First-principles data

compound	symmetry	theory	remark	highest phonon wavenumber at q = 0 (without LO–TO splitting) [cm-1]
tetragonal CuInSiS₄	I4̄	DFT-r2SCAN	without LO-TO splitting	521